Relaxed structures from a DFT study of Br at the Σ5 (310)[001] symmetric tilt grain boundary in bcc Mo

They can include metastable forms and reference structures, such as a clean host or a free molecule. Learned potentials proposed many of the starting structures, and made any amorphous part.

A periodic cell (BrMo129), relaxed in r2SCAN with the first 15 atoms held:
130
Lattice="7.8769 4.9818 0 -7.8769 4.9818 0 0 0 26.3914" pbc="T T T"
Mo -4.726 4.444 0
Mo -1.575 4.444 0
Mo 1.575 4.444 0
Mo 4.726 4.444 0
Mo 0 9.426 0
Mo -1.998 1.502 1.194
Mo 1.153 1.502 1.194
Mo -3.573 6.484 1.194
Mo -0.422 6.484 1.194
Mo 2.728 6.484 1.194
Mo -1.153 1.502 25.198
Mo 1.998 1.502 25.198
Mo -2.728 6.484 25.198
Mo 0.422 6.484 25.198
Mo 3.573 6.484 25.198
Mo -3.469 3.502 2.11
Mo -0.319 3.499 2.112
Mo 2.833 3.501 2.112
Mo -1.895 8.48 2.116
Mo 1.259 8.479 2.113
Mo -0.337 0.491 3.106
Mo -5.063 5.476 3.116
Mo -1.914 5.472 3.112
Mo 1.238 5.471 3.11
Mo 4.39 5.475 3.115
Mo -1.905 2.499 4.118
Mo 1.245 2.5 4.116
Mo -3.48 7.482 4.109
Mo -0.332 7.482 4.115
Mo 2.819 7.483 4.109
Mo -6.628 4.486 5.085
Mo -3.481 4.479 5.105
Mo -0.328 4.485 5.095
Mo 2.825 4.481 5.106
Mo 5.973 4.484 5.093
Mo -0.332 1.49 6.09
Mo -5.066 6.472 6.105
Mo -1.915 6.476 6.092
Mo 1.25 6.475 6.083
Mo 4.401 6.472 6.104
Mo -5.057 3.492 7.099
Mo -1.903 3.504 7.094
Mo 1.245 3.507 7.091
Mo 4.397 3.49 7.099
Mo -0.318 8.468 7.057
Mo -6.609 5.497 8.068
Mo -3.468 5.494 8.091
Mo -0.332 5.482 8.097
Mo 2.798 5.499 8.093
Mo 5.942 5.496 8.066
Mo -3.473 2.493 9.075
Mo -0.318 2.508 9.059
Mo 2.805 2.484 9.08
Mo -1.913 7.456 9.076
Mo 1.26 7.455 9.068
Mo -5.037 4.5 10.069
Mo -1.928 4.489 10.086
Mo 1.236 4.491 10.09
Mo 4.315 4.502 10.063
Br -0.514 9.4 10.263
Mo -1.904 1.483 11.069
Mo 1.282 1.504 11.105
Mo -0.314 6.405 11.089
Mo -3.468 6.465 11.091
Mo 2.82 6.48 11.092
Mo -3.566 3.481 12.009
Mo -0.429 3.471 12.001
Mo 2.715 3.469 12.008
Mo 1.182 8.443 11.983
Mo -2.056 8.465 12.041
Mo -4.739 5.527 13.198
Mo -1.581 5.522 13.201
Mo 1.573 5.54 13.213
Mo 4.721 5.55 13.218
Mo 0.02 0.582 13.297
Mo -2.74 3.486 14.401
Mo 0.42 3.496 14.39
Mo 3.555 3.489 14.399
Mo -1.173 8.462 14.398
Mo 1.981 8.455 14.367
Mo -1.269 1.49 15.326
Mo 1.878 1.48 15.315
Mo -2.845 6.47 15.311
Mo 0.307 6.469 15.32
Mo 3.458 6.469 15.322
Mo -4.4 4.498 16.312
Mo -1.25 4.5 16.314
Mo 1.9 4.497 16.317
Mo 5.051 4.498 16.318
Mo 0.329 9.476 16.323
Mo -2.831 2.489 17.324
Mo 0.323 2.489 17.321
Mo 3.472 2.489 17.32
Mo -1.253 7.471 17.318
Mo 1.898 7.473 17.316
Mo -5.978 5.485 18.304
Mo -2.829 5.486 18.302
Mo 0.321 5.484 18.304
Mo 3.472 5.485 18.307
Mo 6.624 5.484 18.306
Mo -4.402 3.493 19.296
Mo -1.251 3.495 19.296
Mo 1.899 3.494 19.298
Mo 5.049 3.492 19.295
Mo 0.324 8.474 19.298
Mo 0.324 1.493 20.303
Mo -4.402 6.475 20.304
Mo -1.251 6.476 20.303
Mo 1.899 6.476 20.302
Mo 5.049 6.475 20.305
Mo -5.975 4.484 21.296
Mo -2.824 4.485 21.294
Mo 0.326 4.484 21.296
Mo 3.478 4.484 21.297
Mo 6.629 4.485 21.297
Mo -1.249 2.5 22.279
Mo 1.901 2.498 22.28
Mo -2.824 7.482 22.279
Mo 0.327 7.481 22.28
Mo 3.477 7.481 22.279
Mo 0.334 0.49 23.284
Mo -4.392 5.47 23.284
Mo -1.241 5.472 23.283
Mo 1.909 5.471 23.284
Mo 5.061 5.472 23.285
Mo -2.835 3.499 24.282
Mo 0.316 3.499 24.282
Mo 3.467 3.499 24.283
Mo -1.26 8.482 24.284
Mo 1.89 8.481 24.284

A slab (BrMo130), relaxed in r2SCAN with the first 15 atoms held:
131
Lattice="7.8769 4.9818 0 -7.8769 4.9818 0 0 0 37.72" pbc="T T F"
Mo -1.161 1.522 17.173
Mo 1.989 1.522 17.173
Mo -2.737 6.504 17.173
Mo 0.414 6.504 17.173
Mo 3.565 6.504 17.173
Mo -4.721 4.457 18.357
Mo -1.57 4.457 18.357
Mo 1.581 4.457 18.357
Mo 4.732 4.457 18.357
Mo 0.005 9.439 18.357
Mo -1.973 1.498 19.564
Mo 1.178 1.498 19.564
Mo -3.548 6.48 19.564
Mo -0.397 6.48 19.564
Mo 2.754 6.48 19.564
Mo -2.817 3.404 6.493
Mo 0.333 3.404 6.493
Mo 3.484 3.404 6.493
Mo -1.242 8.386 6.493
Mo 1.909 8.386 6.493
Mo -1.246 1.568 7.282
Mo 1.905 1.568 7.282
Mo -2.821 6.55 7.282
Mo 0.33 6.55 7.282
Mo 3.48 6.55 7.282
Mo -4.398 4.502 8.246
Mo -1.247 4.502 8.246
Mo 1.904 4.502 8.246
Mo 5.054 4.502 8.246
Mo 0.328 9.484 8.246
Mo -2.82 2.495 9.289
Mo 0.331 2.495 9.289
Mo 3.481 2.495 9.29
Mo -1.245 7.477 9.29
Mo 1.906 7.477 9.29
Mo -5.972 5.484 10.256
Mo -2.821 5.484 10.256
Mo 0.329 5.484 10.256
Mo 3.48 5.484 10.256
Mo 6.631 5.484 10.256
Mo -4.395 3.502 11.27
Mo -1.244 3.502 11.27
Mo 1.906 3.502 11.27
Mo 5.057 3.502 11.27
Mo 0.331 8.484 11.27
Mo 0.324 1.513 12.265
Mo -4.402 6.495 12.265
Mo -1.251 6.495 12.265
Mo 1.9 6.495 12.265
Mo 5.05 6.495 12.265
Mo -5.978 4.504 13.257
Mo -2.828 4.504 13.257
Mo 0.323 4.504 13.257
Mo 3.474 4.504 13.257
Mo 6.625 4.503 13.257
Mo -1.25 2.518 14.248
Mo 1.901 2.518 14.248
Mo -2.825 7.5 14.248
Mo 0.325 7.5 14.248
Mo 3.476 7.5 14.248
Mo 0.33 0.509 15.247
Mo -4.397 5.491 15.247
Mo -1.246 5.491 15.247
Mo 1.905 5.491 15.247
Mo 5.056 5.491 15.247
Mo -2.839 3.519 16.249
Mo 0.311 3.519 16.249
Mo 3.462 3.519 16.249
Mo -1.264 8.501 16.249
Mo 1.887 8.501 16.249
Mo -3.458 3.493 20.467
Mo -0.308 3.493 20.467
Mo 2.843 3.493 20.466
Mo -1.883 8.475 20.468
Mo 1.268 8.474 20.467
Mo -0.322 0.48 21.474
Mo -5.048 5.462 21.474
Mo -1.898 5.462 21.474
Mo 1.253 5.461 21.473
Mo 4.404 5.461 21.474
Mo -1.892 2.493 22.485
Mo 1.258 2.493 22.486
Mo -3.468 7.475 22.485
Mo -0.317 7.474 22.485
Mo 2.833 7.474 22.485
Mo -6.616 4.478 23.461
Mo -3.465 4.478 23.461
Mo -0.315 4.477 23.461
Mo 2.838 4.477 23.462
Mo 5.988 4.478 23.461
Mo -0.315 1.486 24.459
Mo -5.042 6.468 24.459
Mo -1.892 6.469 24.46
Mo 1.26 6.468 24.456
Mo 4.411 6.469 24.46
Mo -5.05 3.486 25.465
Mo -1.901 3.485 25.463
Mo 1.251 3.486 25.464
Mo 4.404 3.486 25.463
Mo -0.324 8.468 25.465
Mo -6.626 5.471 26.45
Mo -3.472 5.473 26.454
Mo -0.322 5.473 26.453
Mo 2.824 5.473 26.453
Mo 5.974 5.473 26.454
Mo -3.471 2.472 27.458
Mo -0.325 2.471 27.456
Mo 2.836 2.471 27.456
Mo -1.894 7.453 27.457
Mo 1.256 7.453 27.454
Mo -5.04 4.47 28.436
Mo -1.895 4.464 28.437
Mo 1.255 4.461 28.429
Mo 4.405 4.465 28.437
Mo -0.326 9.451 28.436
Mo -1.895 1.489 29.484
Mo 1.254 1.489 29.465
Mo -3.474 6.473 29.483
Mo -0.332 6.464 29.48
Mo 2.84 6.465 29.48
Mo -0.334 3.535 30.429
Mo 2.832 3.535 30.428
Mo -3.49 3.559 30.437
Mo -1.89 8.54 30.439
Mo 1.248 8.501 30.382
Mo -1.911 5.381 31.23
Mo 1.253 5.375 31.219
Mo 4.417 5.379 31.23
Mo -0.258 0.415 31.295
Mo -5.113 5.399 31.294
Br 1.254 0.795 33.43

A slab (BrMo130), relaxed in r2SCAN with the first 15 atoms held:
131
Lattice="7.8769 4.9818 0 -7.8769 4.9818 0 0 0 37.72" pbc="T T F"
Mo -1.161 1.522 17.173
Mo 1.989 1.522 17.173
Mo -2.737 6.504 17.173
Mo 0.414 6.504 17.173
Mo 3.565 6.504 17.173
Mo -4.721 4.457 18.357
Mo -1.57 4.457 18.357
Mo 1.581 4.457 18.357
Mo 4.732 4.457 18.357
Mo 0.005 9.439 18.357
Mo -1.973 1.498 19.564
Mo 1.178 1.498 19.564
Mo -3.548 6.48 19.564
Mo -0.397 6.48 19.564
Mo 2.754 6.48 19.564
Mo -2.817 3.405 6.493
Mo 0.334 3.405 6.493
Mo 3.485 3.405 6.493
Mo -1.241 8.387 6.493
Mo 1.909 8.387 6.493
Mo -1.245 1.569 7.282
Mo 1.906 1.569 7.282
Mo -2.82 6.55 7.282
Mo 0.331 6.55 7.282
Mo 3.481 6.55 7.282
Mo -4.397 4.502 8.246
Mo -1.246 4.502 8.246
Mo 1.905 4.503 8.246
Mo 5.055 4.502 8.246
Mo 0.329 9.484 8.246
Mo -2.819 2.496 9.29
Mo 0.332 2.496 9.29
Mo 3.482 2.496 9.29
Mo -1.244 7.478 9.29
Mo 1.907 7.478 9.29
Mo -5.972 5.484 10.257
Mo -2.821 5.484 10.257
Mo 0.33 5.484 10.257
Mo 3.481 5.485 10.257
Mo 6.632 5.484 10.257
Mo -4.394 3.503 11.27
Mo -1.244 3.503 11.27
Mo 1.907 3.503 11.27
Mo 5.058 3.503 11.27
Mo 0.332 8.485 11.27
Mo 0.325 1.513 12.265
Mo -4.401 6.495 12.265
Mo -1.25 6.495 12.265
Mo 1.9 6.495 12.265
Mo 5.051 6.495 12.265
Mo -5.978 4.504 13.257
Mo -2.827 4.504 13.257
Mo 0.324 4.504 13.257
Mo 3.475 4.504 13.257
Mo 6.625 4.504 13.257
Mo -1.25 2.518 14.249
Mo 1.901 2.518 14.249
Mo -2.825 7.5 14.249
Mo 0.326 7.5 14.249
Mo 3.477 7.5 14.249
Mo 0.33 0.51 15.247
Mo -4.396 5.492 15.247
Mo -1.245 5.492 15.247
Mo 1.905 5.492 15.247
Mo 5.056 5.492 15.247
Mo -2.839 3.519 16.249
Mo 0.312 3.519 16.249
Mo 3.462 3.519 16.249
Mo -1.264 8.501 16.249
Mo 1.887 8.501 16.249
Mo -3.459 3.493 20.467
Mo -0.308 3.493 20.468
Mo 2.842 3.493 20.468
Mo -1.884 8.475 20.468
Mo 1.268 8.475 20.466
Mo -0.324 0.479 21.473
Mo -5.049 5.462 21.475
Mo -1.899 5.461 21.473
Mo 1.253 5.462 21.474
Mo 4.403 5.462 21.474
Mo -1.895 2.492 22.485
Mo 1.257 2.494 22.486
Mo -3.47 7.475 22.486
Mo -0.319 7.474 22.485
Mo 2.832 7.474 22.485
Mo -6.617 4.479 23.46
Mo -3.466 4.479 23.46
Mo -0.315 4.478 23.462
Mo 2.834 4.477 23.462
Mo 5.985 4.478 23.462
Mo -0.318 1.487 24.457
Mo -5.044 6.469 24.46
Mo -1.894 6.47 24.457
Mo 1.257 6.47 24.459
Mo 4.408 6.47 24.459
Mo -5.052 3.486 25.464
Mo -1.901 3.488 25.459
Mo 1.251 3.488 25.468
Mo 4.398 3.488 25.469
Mo -0.327 8.47 25.459
Mo -6.625 5.475 26.451
Mo -3.481 5.475 26.451
Mo -0.328 5.477 26.45
Mo 2.824 5.472 26.456
Mo 5.976 5.477 26.45
Mo -3.471 2.471 27.461
Mo -0.321 2.476 27.451
Mo 2.827 2.479 27.474
Mo -1.901 7.458 27.452
Mo 1.249 7.453 27.461
Mo -5.049 4.462 28.429
Mo -1.894 4.471 28.425
Mo 1.26 4.47 28.449
Mo 4.395 4.47 28.449
Mo -0.328 9.453 28.425
Mo -1.877 1.515 29.456
Mo 1.25 1.484 29.477
Mo -3.475 6.466 29.478
Mo -0.348 6.495 29.456
Mo 2.826 6.477 29.474
Mo -3.479 3.527 30.43
Mo -0.325 3.561 30.422
Mo -1.911 8.543 30.422
Mo 1.244 8.509 30.43
Mo 2.821 3.465 30.464
Mo -0.324 0.429 31.215
Mo -5.053 5.339 31.239
Mo -1.904 5.409 31.215
Mo 1.227 5.384 31.248
Mo 4.424 5.384 31.248
Br 2.824 4.337 33.127

A slab (BrMo130), relaxed in r2SCAN with the first 15 atoms held:
131
Lattice="7.8769 4.9818 0 -7.8769 4.9818 0 0 0 37.72" pbc="T T F"
Mo -1.161 1.522 17.173
Mo 1.989 1.522 17.173
Mo -2.737 6.504 17.173
Mo 0.414 6.504 17.173
Mo 3.565 6.504 17.173
Mo -4.721 4.457 18.357
Mo -1.57 4.457 18.357
Mo 1.581 4.457 18.357
Mo 4.732 4.457 18.357
Mo 0.005 9.439 18.357
Mo -1.973 1.498 19.564
Mo 1.178 1.498 19.564
Mo -3.548 6.48 19.564
Mo -0.397 6.48 19.564
Mo 2.754 6.48 19.564
Br -2.84 5.367 4.666
Mo 0.306 3.401 6.48
Mo -2.825 3.516 6.46
Mo 3.452 3.466 6.498
Mo -1.225 8.447 6.5
Mo 1.922 8.383 6.48
Mo -2.828 6.51 7.221
Mo -1.257 1.583 7.282
Mo 1.88 1.59 7.306
Mo 0.342 6.573 7.306
Mo 3.479 6.566 7.282
Mo 1.899 4.503 8.242
Mo 5.048 4.5 8.234
Mo 0.321 9.485 8.243
Mo -4.416 4.501 8.265
Mo -1.243 4.501 8.263
Mo -2.826 2.497 9.286
Mo 0.335 2.492 9.289
Mo 3.482 2.493 9.28
Mo -1.257 7.475 9.281
Mo 1.89 7.474 9.29
Mo -2.826 5.499 10.249
Mo -5.981 5.489 10.273
Mo 0.328 5.489 10.273
Mo 3.475 5.487 10.256
Mo 6.624 5.487 10.256
Mo -4.4 3.507 11.273
Mo -1.249 3.507 11.273
Mo 1.904 3.51 11.269
Mo 5.052 3.504 11.265
Mo 0.323 8.491 11.27
Mo 0.319 1.517 12.265
Mo -4.406 6.499 12.263
Mo -1.256 6.499 12.263
Mo 1.896 6.499 12.265
Mo 5.046 6.499 12.264
Mo -5.98 4.505 13.261
Mo -2.831 4.507 13.253
Mo 0.317 4.504 13.261
Mo 3.47 4.506 13.256
Mo 6.621 4.505 13.256
Mo 1.898 2.519 14.248
Mo -2.828 7.5 14.249
Mo 0.322 7.5 14.248
Mo 3.474 7.5 14.25
Mo -1.254 2.518 14.25
Mo 0.327 0.51 15.248
Mo -4.399 5.492 15.246
Mo -1.248 5.492 15.247
Mo 1.903 5.492 15.248
Mo 5.054 5.491 15.247
Mo -2.841 3.52 16.247
Mo 3.461 3.519 16.248
Mo -1.265 8.502 16.248
Mo 0.31 3.519 16.25
Mo 1.886 8.501 16.25
Mo -3.455 3.494 20.467
Mo -0.304 3.494 20.467
Mo 2.847 3.494 20.467
Mo -1.88 8.476 20.467
Mo 1.271 8.476 20.467
Mo -0.318 0.481 21.474
Mo -5.044 5.463 21.474
Mo -1.894 5.463 21.474
Mo 1.257 5.463 21.474
Mo 4.408 5.463 21.474
Mo -1.887 2.495 22.485
Mo 1.264 2.495 22.485
Mo -3.462 7.476 22.485
Mo -0.311 7.476 22.485
Mo 2.839 7.476 22.485
Mo -6.608 4.48 23.461
Mo -3.458 4.48 23.461
Mo -0.307 4.48 23.461
Mo 2.844 4.48 23.461
Mo 5.995 4.48 23.461
Mo -0.307 1.49 24.459
Mo -5.033 6.472 24.459
Mo -1.883 6.471 24.459
Mo 1.268 6.471 24.459
Mo 4.419 6.471 24.459
Mo -5.04 3.487 25.462
Mo -1.89 3.487 25.462
Mo 1.261 3.487 25.462
Mo 4.412 3.487 25.462
Mo -0.314 8.469 25.462
Mo -6.615 5.473 26.452
Mo -3.464 5.473 26.452
Mo -0.313 5.473 26.452
Mo 2.838 5.473 26.452
Mo 5.988 5.473 26.452
Mo -3.459 2.474 27.462
Mo -0.308 2.474 27.462
Mo 2.842 2.474 27.462
Mo -1.884 7.455 27.462
Mo 1.267 7.455 27.462
Mo -5.034 4.469 28.43
Mo -1.883 4.469 28.43
Mo 1.268 4.469 28.43
Mo 4.419 4.469 28.43
Mo -0.308 9.451 28.43
Mo -1.884 1.494 29.476
Mo 1.267 1.494 29.476
Mo -3.459 6.476 29.476
Mo -0.308 6.476 29.476
Mo 2.842 6.476 29.476
Mo -3.464 3.542 30.438
Mo -0.313 3.542 30.438
Mo 2.838 3.542 30.438
Mo -1.888 8.524 30.438
Mo 1.262 8.523 30.438
Mo -0.309 0.397 31.228
Mo -5.035 5.379 31.228
Mo -1.884 5.379 31.228
Mo 1.267 5.379 31.228
Mo 4.418 5.379 31.228

A slab (BrMo129), relaxed in r2SCAN with the first 15 atoms held:
130
Lattice="7.8769 4.9818 0 -7.8769 4.9818 0 0 0 37.72" pbc="T T F"
Mo -1.161 1.522 17.173
Mo 1.989 1.522 17.173
Mo -2.737 6.504 17.173
Mo 0.414 6.504 17.173
Mo 3.565 6.504 17.173
Mo -4.721 4.457 18.357
Mo -1.57 4.457 18.357
Mo 1.581 4.457 18.357
Mo 4.732 4.457 18.357
Mo 0.005 9.439 18.357
Mo -1.973 1.498 19.564
Mo 1.178 1.498 19.564
Mo -3.548 6.48 19.564
Mo -0.397 6.48 19.564
Mo 2.754 6.48 19.564
Br -1.248 3.81 4.288
Mo -2.759 3.434 6.424
Mo 0.263 3.431 6.425
Mo 3.464 3.413 6.491
Mo -1.25 8.393 6.503
Mo 1.914 8.395 6.492
Mo -1.252 1.556 7.336
Mo 1.886 1.595 7.282
Mo -2.836 6.552 7.292
Mo 0.33 6.553 7.293
Mo 3.487 6.577 7.281
Mo -4.403 4.507 8.239
Mo 1.896 4.508 8.238
Mo 5.038 4.499 8.241
Mo 0.333 9.481 8.242
Mo -1.253 4.507 8.256
Mo -2.832 2.505 9.284
Mo 0.33 2.505 9.283
Mo 3.476 2.5 9.283
Mo -1.251 7.479 9.291
Mo 1.899 7.482 9.284
Mo -5.979 5.49 10.261
Mo -2.831 5.489 10.263
Mo 0.329 5.489 10.263
Mo 3.476 5.49 10.261
Mo 6.625 5.491 10.264
Mo -4.403 3.51 11.268
Mo -1.249 3.507 11.272
Mo 1.905 3.51 11.268
Mo 5.054 3.509 11.27
Mo 0.324 8.491 11.269
Mo 0.32 1.518 12.262
Mo -4.408 6.5 12.264
Mo -1.255 6.5 12.263
Mo 1.897 6.5 12.264
Mo 5.046 6.5 12.262
Mo -5.981 4.507 13.257
Mo -2.831 4.506 13.258
Mo 0.319 4.506 13.257
Mo 3.469 4.507 13.256
Mo 6.621 4.506 13.261
Mo -1.253 2.52 14.249
Mo 1.897 2.521 14.249
Mo -2.829 7.502 14.249
Mo 0.323 7.501 14.248
Mo 3.473 7.502 14.248
Mo 0.327 0.511 15.247
Mo -4.398 5.493 15.246
Mo -1.248 5.494 15.246
Mo 1.903 5.493 15.247
Mo 5.054 5.493 15.247
Mo -2.841 3.52 16.25
Mo 0.31 3.52 16.248
Mo 3.46 3.52 16.248
Mo -1.266 8.502 16.25
Mo 1.886 8.502 16.249
Mo -3.454 3.495 20.47
Mo -0.303 3.495 20.47
Mo 2.848 3.495 20.469
Mo -1.88 8.477 20.466
Mo 1.27 8.478 20.47
Mo -0.317 0.483 21.475
Mo -5.042 5.466 21.476
Mo -1.894 5.466 21.474
Mo 1.256 5.465 21.477
Mo 4.407 5.466 21.476
Mo -1.887 2.498 22.488
Mo 1.262 2.497 22.481
Mo -3.463 7.479 22.487
Mo -0.311 7.479 22.486
Mo 2.84 7.478 22.48
Mo -6.612 4.484 23.463
Mo -3.461 4.48 23.466
Mo -0.306 4.48 23.465
Mo 2.845 4.484 23.463
Mo 5.994 4.479 23.463
Mo -0.308 1.487 24.455
Mo -5.034 6.477 24.466
Mo -1.884 6.473 24.458
Mo 1.267 6.478 24.466
Mo 4.418 6.469 24.456
Mo -5.038 3.489 25.454
Mo -1.89 3.489 25.482
Mo 1.257 3.49 25.455
Mo 4.413 3.49 25.465
Mo -0.318 8.471 25.465
Mo -6.613 5.479 26.46
Mo -3.458 5.473 26.452
Mo -0.322 5.474 26.453
Mo 2.834 5.478 26.46
Mo 5.987 5.477 26.458
Mo -3.459 2.485 27.43
Mo -0.311 2.485 27.428
Mo 2.848 2.472 27.465
Mo -1.885 7.45 27.47
Mo 1.259 7.454 27.463
Mo -5.022 4.454 28.428
Mo 1.254 4.454 28.428
Mo 4.421 4.482 28.429
Mo -0.313 9.464 28.429
Mo -1.884 4.485 28.501
Mo -1.885 1.499 29.495
Mo 1.275 1.504 29.488
Mo -3.47 6.479 29.454
Mo -0.299 6.479 29.454
Mo 2.83 6.486 29.487
Mo -3.548 3.523 30.337
Mo -0.23 3.523 30.337
Mo 2.872 3.554 30.417
Mo -1.888 8.522 30.434
Mo 1.229 8.535 30.418
Mo -0.351 0.373 31.245
Mo 4.457 5.356 31.245
Mo -5.062 5.455 31.204
Mo 1.291 5.456 31.203

A slab (Mo130), relaxed in r2SCAN with the first 15 atoms held:
130
Lattice="7.8769 4.9818 0 -7.8769 4.9818 0 0 0 37.72" pbc="T T F"
Mo -1.161 1.522 17.173
Mo 1.989 1.522 17.173
Mo -2.737 6.504 17.173
Mo 0.414 6.504 17.173
Mo 3.565 6.504 17.173
Mo -4.721 4.457 18.357
Mo -1.57 4.457 18.357
Mo 1.581 4.457 18.357
Mo 4.732 4.457 18.357
Mo 0.005 9.439 18.357
Mo -1.973 1.498 19.564
Mo 1.178 1.498 19.564
Mo -3.548 6.48 19.564
Mo -0.397 6.48 19.564
Mo 2.754 6.48 19.564
Mo -1.226 2.23 5.079
Mo -2.811 3.519 6.406
Mo 0.329 3.521 6.406
Mo 3.404 3.398 6.496
Mo -1.244 8.423 6.49
Mo 1.982 8.38 6.492
Mo -1.253 1.446 7.339
Mo 1.891 1.552 7.284
Mo -2.821 6.54 7.28
Mo 0.321 6.541 7.28
Mo 3.487 6.539 7.288
Mo -4.427 4.531 8.264
Mo -1.251 4.527 8.279
Mo 1.93 4.533 8.267
Mo 5.044 4.462 8.261
Mo 0.335 9.444 8.26
Mo -2.843 2.506 9.262
Mo 0.346 2.506 9.258
Mo 3.471 2.489 9.289
Mo -1.249 7.483 9.291
Mo 1.909 7.472 9.289
Mo -5.967 5.479 10.256
Mo -2.827 5.488 10.266
Mo 0.331 5.487 10.267
Mo 3.471 5.479 10.256
Mo 6.629 5.484 10.274
Mo -4.395 3.496 11.274
Mo -1.246 3.504 11.268
Mo 1.902 3.497 11.274
Mo 5.055 3.504 11.273
Mo 0.329 8.486 11.272
Mo 0.321 1.516 12.264
Mo -4.405 6.491 12.265
Mo -1.253 6.492 12.261
Mo 1.899 6.491 12.266
Mo 5.052 6.498 12.265
Mo -5.981 4.504 13.259
Mo -2.828 4.504 13.257
Mo 0.321 4.504 13.257
Mo 3.474 4.504 13.259
Mo 6.624 4.499 13.261
Mo -1.251 2.513 14.244
Mo 1.898 2.518 14.249
Mo 3.477 7.5 14.249
Mo -2.826 7.5 14.252
Mo 0.325 7.5 14.251
Mo -1.246 5.489 15.244
Mo 0.329 0.509 15.251
Mo -4.397 5.49 15.251
Mo 1.907 5.49 15.252
Mo 5.058 5.492 15.251
Mo 0.31 3.518 16.249
Mo 3.462 3.519 16.248
Mo 1.887 8.501 16.249
Mo -2.839 3.52 16.25
Mo -1.264 8.5 16.252
Mo -3.454 3.495 20.468
Mo -0.303 3.495 20.469
Mo 2.847 3.495 20.468
Mo -1.88 8.476 20.466
Mo 1.271 8.477 20.47
Mo -0.317 0.483 21.474
Mo -5.042 5.465 21.476
Mo -1.893 5.465 21.474
Mo 1.256 5.464 21.477
Mo 4.408 5.465 21.475
Mo -1.887 2.497 22.487
Mo 1.263 2.495 22.48
Mo -3.462 7.478 22.486
Mo -0.31 7.477 22.485
Mo 2.841 7.477 22.48
Mo -6.611 4.482 23.463
Mo -3.46 4.479 23.465
Mo -0.305 4.479 23.465
Mo 2.847 4.482 23.462
Mo 5.995 4.477 23.462
Mo -0.307 1.485 24.454
Mo -5.033 6.476 24.465
Mo -1.882 6.472 24.458
Mo 1.268 6.476 24.465
Mo 4.419 6.468 24.455
Mo -5.037 3.487 25.453
Mo -1.889 3.487 25.482
Mo 1.258 3.488 25.454
Mo 4.415 3.488 25.465
Mo -0.317 8.469 25.464
Mo -6.611 5.477 26.459
Mo -3.456 5.472 26.451
Mo -0.321 5.472 26.452
Mo 2.836 5.476 26.459
Mo 5.989 5.476 26.457
Mo -3.458 2.484 27.429
Mo -0.309 2.484 27.428
Mo 2.85 2.47 27.463
Mo -1.884 7.449 27.47
Mo 1.261 7.453 27.462
Mo -5.02 4.452 28.427
Mo 1.256 4.453 28.427
Mo 4.423 4.48 28.429
Mo -0.311 9.462 28.428
Mo -1.882 4.483 28.5
Mo -1.883 1.498 29.495
Mo 1.278 1.503 29.487
Mo -3.468 6.477 29.453
Mo -0.296 6.478 29.454
Mo 2.832 6.485 29.486
Mo -3.545 3.521 30.337
Mo -0.228 3.521 30.336
Mo 2.874 3.553 30.415
Mo -1.885 8.52 30.434
Mo 1.231 8.534 30.416
Mo -0.348 0.372 31.244
Mo 4.461 5.355 31.244
Mo -5.058 5.454 31.203
Mo 1.293 5.454 31.203
